First-principles data

formula & space group & functional & electron band mass [m_0] \\
\hline
SrAs$_2$O$_4$ & C2 & r2SCAN+rVV10 & 1.70 \\
BaSr2CdO4 & Cmcm & r²SCAN & 0.46 \\
Li$_2$PuF$_6$ & P-31m & r²SCAN & 47.00 \\
Ba(NO$_3$)Cl & Pnma & r²SCAN & 3.30 \\
FrBiF6 & R-3 & r²SCAN & 1.30 \\
C$_{22}$H$_{24}$O$_4$S$_2$ & P-1 & r2SCAN+rVV10 & 2.10 \\
MnVO$_3$-II & - & r2SCAN+U & 1.40 \\
SrSAt & C2/m & r2SCAN+rVV10 & 1.20 \\
Ho$_7$FeI$_{12}$ & R-3 & r2SCAN+rVV10 & 4.30 \\
CoFe$_2$(PO$_4$)$_3$ & R-3c & r2SCAN+U & 16.00 \\
CsLaCdBr6 & P-31c & r2SCAN+rVV10 & 1.20 \\
In$_5$P$_3$S$_3$ & Pmm2 & r2SCAN+rVV10 & 0.16 \\
C$_9$H$_{12}$O$_4$ & P1 & r2SCAN+rVV10 & 4.90 \\
C$_{11}$H$_9$F$_3$N$_4$O$_2$ & P-1 & r2SCAN+rVV10 & 17.00 \\
CaZnOS & Pnma & r²SCAN & 0.32 \\
Li$_3$TaSeS$_3$ & R3m & r2SCAN+rVV10 & 1.80 \\